[r²SCAN] amorphous In-Ga-Zn oxide (In:Ga:Zn = 3:1:2), Zn atom (bonded to 4 O; 2.36 Å from the defect) at interstitial H (charge -1; as a hydroxyl; nearest metals Zn at 2.4 Å, Zn at 2.4 Å, In at 2.6 Å, In at 2.7 Å and In at 2.9 Å) (remark: such values missed their lab check; a learned potential made the glass; the structure isn't a minimum in HSE06; it may ionize in a larger cell; metals trap two of the electrons, and in HSE06 such forms are almost never as stable as charge +1; includes a lasting rearrangement of the glass): ⁶⁷Zn NMR quadrupolar coupling parameter C_Q = -15.8 MHz, EFG asymmetry parameter η = 0.08